Formula; Space group; Case; Method; Remark; Result
diamond cubic Si; Fd-3m; Au on Si's site, charge 0, spin 1/2, about C1 symmetry, nucleus: Si with 3 Si at 2.33 to 2.38 Å and 1 Au at 2.44 Å, 3.97 Å from the atom with the most spin; r2SCAN on HSE06 geometries; "not the lowest state that a search found; the ground state is unsure"; site spin magnetisation (Voronoi-cell integration) 0.165 electrons
monoclinic HfO2; P21/c; interstitial H next to interstitial H, charge +1, spin 1/2, about C1 symmetry, nucleus: Hf with 7 O at 2.06 to 2.25 Å, 3.2 Å from the atom with the most spin; PBEsol on HSE06 geometries; this charge is never the stable one; site spin magnetisation (Voronoi-cell integration) 0.131 electrons
4H-silicon carbide; -; complex of a carbon vacancy and a substitutional oxygen impurity at the carbon site, 4H polytype, charge -1, spin 1/2, on the hexagonal site of C and the quasi-cubic site of C, about Cs symmetry, nucleus: Si with 4 C at 1.88 to 1.92 Å, 4.15 Å from the atom with the most spin; DFT-HSE06; -; "site spin magnetisation (Voronoi-cell integration) 0.008 electrons; s-projected spin magnetization within the atom's PAW sphere 0.003 electrons; l = 1 component of the spin population in the atom's PAW sphere -0.001 electrons"